{"formula": "anatase TiO2", "sg": "I41/amd", "case": "Al on Ti's site", "xc": "DFT-r2SCAN", "remark": "the host may rearrange around Al_Ti(+1)", "donor level (+/0) above E_v [eV]": -0.02}
{"formula": "La3CuGeSe7", "sg": "P63", "case": "N on Se's site, site 6c at 0.1 0.58 0.26", "xc": "DD-RSH-CAM", "donor level (+/0) above E_v [eV]": 0.57, "donor ionization energy (+/0) [eV]": 1.88, "acceptor ionization energy (0/-) [eV]": 0.79, "acceptor level (0/-) below E_c [eV]": 1.65}